DFT results

r2SCAN+rVV10 run on PuTe3 (Cmcm) finished: average volume per atom = 30.5 Å³ per atom